Simulation summary

PBEsol gives orthorhombic Mn1 O8 Sb2 Sn1 (space group Cmmm, #65) (remark: not the ground state) a net magnetic moment of 0.39 μB per atom.